According to DD-PBE0 on HSE06 geometries, an O–vacancy defect pair (O_C–V_Si) in 3C-SiC (3C polytype, 0 charge state, S = 1, approximately C_3v symmetry) (remark: such values missed their lab check; not corrected for spin contamination) has a spin-spin contribution to the zero-field splitting D of 1908 MHz and a spin-spin ZFS parameter abs(ESS) of 0.00 MHz.